{"compound": "Ba2SrBi2", "space_group": "P-3m1, No. 164", "method": "RPA@r2SCAN", "remark": "doubtful: it includes the strain energy of another functional's geometry", "energy of mixing from Sr3Bi2 and Ba3Bi2 in the P-3m1 structure [meV/atom]": 25.97}